First-principles data

HfZrO4 (Pc, No. 7), nearest-neighbor N_O–Si_Hf pair, polar orthorhombic phase, alternating Hf/Zr (001) layers, charge state 0, S = 1/2, O site coordinated by 2 Hf and 1 Zr (average distance 2.11 Å), approximately C1 symmetry; DD-PBE0 on HSE06 geometries (remark: this charge is never the stable one); total net spin on hafnium atoms 0.00 electrons; total net spin on nitrogen atoms 0.84 electrons; total net spin on oxygen atoms 0.18 electrons; total net spin on silicon atoms -0.01 electrons; total net spin on zirconium atoms -0.01 electrons
monoclinic HfO2 (P21/c, No. 14), nearest-neighbor Sc_Hf–Sn_Hf pair, 0 charge state, S = 1/2, symmetry close to C1; DD-PBE0 on HSE06 geometries; total net spin on hafnium atoms -0.03 electrons; total net spin on oxygen atoms 1.04 electrons; total net spin on scandium atoms -0.01 electrons; total net spin on tin atoms 0.00 electrons